DFT results

At the PET-OMat-S (machine-learned potential) level, a neutral aluminum antisite on the gallium site in Zr$_4$GaAlC$_2$ (P$\bar{6}$m2) (32-atom cell, from the pure elements) shows a formation energy of 0.29 eV. At the r2SCAN meta-GGA level, Y$_3$Sc$_4$GaN$_8$ (Pmmm) shows a calculated max. energy gap near E$_F$ of 0.525 eV and a calculated E$_{gap}$ (HOMO-LUMO) of 0.525 eV.